{"formula": "near-interfacial H_i defect in the a-HfO2/single-layer WS2 heterostructure", "case": "in amorphous HfO2, 4.3 Å away from interface 1, relaxed coordination 1 × Hf + 1 × O in charge state +1 and 2 × Hf in charge state -1", "xc": "HISS", "remark": "one site in one model; one charge is only metastable; its depth differs with its charge; the same calculation in HSE06 missed its lab check", "CTL (+1/-1) referenced to the VBM of single-layer WS2 [eV]": 2.50}